DFT results

| Crystal | System | Method | Remark | Core-level As 3d binding-energy shift (relative to the perfect crystal) [eV] |
|---|---|---|---|---|
| ZB gallium monoarsenide | Sn replacing Ga paired with S replacing As (Sn(Ga)–S(As)), charge 0, atom: As with 3 Ga at 2.42 to 2.44 Å and 1 Sn at 2.68 Å, 2.7 Å from the defect | PBEsol ΔSCF on r2SCAN geometries | such values missed their lab check; one k-point can split like atoms by about 0.3 eV | -0.19 |